Calculated properties

Task: estimate the B2GP-PLYP-D3(BJ)//ωB97X-D3(BJ) result for the gas-phase dissociative ionization e⁻ + SbCl2(OSiMe3) → SbCl(OSiMe3) + Cl⁺ + 2 e⁻ (remark: not checked against measurements).
Answer: thermochemical threshold energy at 0 K 16.38 eV

Task: estimate the B2GP-PLYP-D3(BJ)//ωB97X-D3(BJ) result for the gas-phase dissociative electron attachment e⁻ + LaH(NEtMe)2 → LaH(NEtMe)⁻ + NEtMe (remark: not checked against measurements).
Answer: thermochemical threshold energy at 0 K 2.96 eV